Simulation summary

compound & functional & remark & segregation energy of the defect from the NiSi lattice interior (negative = trapped at the boundary) [eV] \\
\hline
migration of N interstitials along the (101) twin boundary in NiSi with the MnP structure & r2SCAN meta-GGA & not checked against measurements; some host atoms leave their sites in the lowest form & -1.63 \\